{"compound": "K2CrO3(SO4)", "space_group": "P21/c", "method": "DFT-r2SCAN", "magnitude of the S quadrupole coupling constant [MHz]": 10.9, "highest ν_NQR(S) [MHz]": 5.44}
{"compound": "SrO", "space_group": "P63/mmc", "method": "DFT-r2SCAN", "m_e* (DOS) [m_e]": 0.42, "effective density of states in the conduction band at 300 K [per cm³]": 6.8e+18, "splitting between the lowest and second-lowest conduction bands [eV]": 3.59, "effective mass of holes [m_e]": 1.1, "effective hole mass for density of states calculations [m_e]": 2.2, "N_v at 300 K [per cm³]": 8.3e+19}
{"compound": "NaCoHfS3", "space_group": "P21/m", "method": "DFT-HSE06", "theoretical bandgap [eV]": 1.01}
{"compound": "Sc2NiZn16", "space_group": "R3m", "method": "DFT-r2SCAN", "CIELAB lightness": 79, "CIELAB a*": 2, "CIELAB b*": -2, "C*": 2}
{"compound": "C15H23AlSi", "space_group": "P-1", "method": "r2SCAN+rVV10", "centre of gravity of the occupied H 1s states with respect to the top of the valence band [eV]": -4.66}
{"compound": "MgTiSn(PO4)3", "space_group": "R3c", "method": "r2SCAN+U", "saturation magnetic polarisation J_s [T]": 0.052}
{"compound": "ScTi2N2", "space_group": "Immm", "method": "DFT-r2SCAN", "real dielectric function ε_1(633 nm)": 1.7, "imaginary permittivity ε″ at 633 nm": 14}
{"compound": "Ca2AlO3F", "space_group": "P4/nmm", "method": "DFT-r2SCAN", "closest Al–O contact distance [angstrom]": 1.81, "closest Ca–O contact distance [angstrom]": 2.27, "closest Ca–F contact distance [angstrom]": 2.32}